Simulation summary

According to r²SCAN+rVV10, SrZnSnSe$_{4}$ (space group Ama2) has a formation energy per atom of -1.10 eV per atom. According to r2SCAN, MgAu$_{4}$Ga (space group Cmmm) has a formation energy per atom of -0.29 eV per atom. According to r²SCAN+rVV10, K$_{11}$In$_{6}$Bi$_{9}$ (space group P$\bar{1}$) has a formation energy per atom of -0.47 eV per atom. At the r2SCAN level, Ti$_{2}$Nb$_{5}$Mo$_{4}$ (space group C2/m) shows a formation energy per atom of -0.07 eV per atom. According to r²SCAN+rVV10, C$_{20}$H$_{12}$B$_{2}$Br$_{2}$ (space group P2$_{1}$/c) has a formation energy per atom of -0.03 eV per atom. At the r2SCAN level, Co$_{2}$RhIr$_{3}$ (space group R$\bar{3}$m) shows a formation energy per atom of 0.05 eV per atom. At the r2SCAN level, SrMg9Al2 (space group I41/amd) shows a formation energy per atom of -0.06 eV per atom. At the r2SCAN level, Na$_{2}$Ca$_{3}$HfO$_{6}$ (space group C2/m) shows a formation energy per atom of -3.00 eV per atom. According to r²SCAN+rVV10, K3CuTe2 (space group R-3c) has a formation energy per atom of -0.90 eV per atom. According to r2SCAN, Zr$_{3}$Fe$_{20}$B$_{6}$ (space group Fm$\bar{3}$m) has a formation energy per atom of -0.19 eV per atom. At the r2SCAN level, TiRu$_{3}$P$_{2}$ (space group Pmc2$_{1}$) shows a formation energy per atom of -0.83 eV per atom. At the r2SCAN level, CsK(H$_{6}$TeO$_{6}$)(SO$_{4}$) (space group P2$_{1}$/c) shows a formation energy per atom of -1.40 eV per atom. According to r²SCAN+U, InWOF$_{2}$ (space group P4/mmm) has a formation energy per atom of -1.68 eV per atom. According to r2SCAN, AuInP$_{2}$ (space group C2/m) has a formation energy per atom of -0.18 eV per atom. At the r2SCAN level, Rb$_{2}$TlNpO$_{6}$ (space group I4/mmm) shows a formation energy per atom of -2.05 eV per atom. At the r2SCAN level, Ba$_{8}$Au$_{2}$Zn (space group P1) shows a formation energy per atom of -0.30 eV per atom. At the r2SCAN level, K$_{2}$MoO$_{3}$S (space group C2/m) shows a formation energy per atom of -2.00 eV per atom. According to r²SCAN+U, Rb$_{3}$BiNp$_{2}$O$_{9}$ (space group P$\bar{3}$m1) has a formation energy per atom of -2.48 eV per atom. At the r2SCAN level, PuClF (space group P$\bar{6}$m2) shows a formation energy per atom of -3.00 eV per atom. At the r2SCAN level, Ag$_{3}$Au$_{5}$ (space group Pmm2) shows a formation energy per atom of -0.06 eV per atom. At the r²SCAN+U level, Ag$_{5}$Cu$_{3}$F$_{12}$ (space group P$\bar{6}$2m) shows a formation energy per atom of -1.51 eV per atom. According to r2SCAN, BaLaMg$_{4}$ (space group F$\bar{4}$3m) has a formation energy per atom of -0.09 eV per atom. According to r²SCAN+rVV10, La$_{6}$P$_{3}$TeSe$_{2}$ (space group C2/m) has a formation energy per atom of -2.04 eV per atom. At the r2SCAN level, Mg2InAlF8 (space group C2/m) shows a formation energy per atom of -3.40 eV per atom.